DFT results

Calculations on Mn2VF6 (space group P-31m) with PBE yield a magnetic moment of 0.78 Bohr magnetons per atom.
Calculations on Ni6O7 (space group C2/m) with r²SCAN+U yield a magnetic moment of 0.00 Bohr magnetons per atom.